* rhombohedral Cu₆Al [R-3m], (11-20) surface plane, 5.2 Å film: PBEsol DOS near EF (about ±0.2 eV) 0.388 states/eV per atom
* monoclinic Ta₂CrSe₆ [C2/m], 2D sheet, 1 layer: r²SCAN+rVV10 DOS near EF (about ±0.2 eV) 0.288 states/eV per atom, spin polarisation near the Fermi level -46.51 %, max. atomic spin moment ms 2.927 Bohr magnetons
* tetragonal Nb₅Al₃ [I4/mcm], (101) surface plane, 6.8 Å film: r2SCAN DOS near EF (about ±0.2 eV) 0.823 states/eV per atom
* TmAl3 [Pm-3m]: PBEsol+SOC DOS near EF (about ±0.2 eV) 2.292 states/eV per atom, max. atomic spin moment ms 1.157 Bohr magnetons, maximum absolute local orbital moment 2.044 Bohr magnetons